Calculated properties

Ga₂AlAsTe₃ (space group #8) was studied in MGGAC (remark: doubtful), where its mean electron effective mass equals 0.31 electron masses.